Calculated properties

A neutral vanadium-on-W antisite in rhombohedral Ta2V3W (R-3m) (vs. pure elements, 24 atoms/cell) was studied in PET-MAD-S 1.6 (machine-learned potential), where its defect formation energy equals 0.1 eV. V_K^0 (site 1 of 2) in monoclinic K2YSbS4 (P2/m) (vs. pure elements, 32 atoms/cell) was studied in HSE06 (remark: doubtful: it includes the strain energy of another functional's geometry), where its defect formation energy equals 2.8 eV. Within r2SCAN, V_Fr^0 (next to 4 F and 2 H) in tetragonal Fr5HF4 (I4/m) (vs. pure elements, 30 atoms/cell) is found to have a defect formation energy of 3.1 eV. A neutral Ru vacancy in ScZrRuGa (P4mm) (32-atom cell, from the pure elements) was studied in PBEsol, where its defect formation energy equals 1.8 eV.